crystal & symmetry & method & remark & result \\
\hline
In$_2$Te & P$\bar{3}$m1, No. 164 & LDA & doubtful & average electron speed at the Fermi level 8.773 10⁵ m/s \\
AgAuPdSr & I$\bar{4}$m2, No. 119 & PBEsol & without LO-TO splitting & highest Γ-point phonon frequency 169 cm⁻¹ \\
Al$_2$As$_2$GaSb & I$\bar{4}$m2, No. 119 & PBEsol & - & formation energy -0.26 eV per atom \\
BaCaPd$_2$O$_6$ & #38 & PBEsol & doubtful & harmonic average of the effective mass of holes over crystal directions 2.496 m₀ \\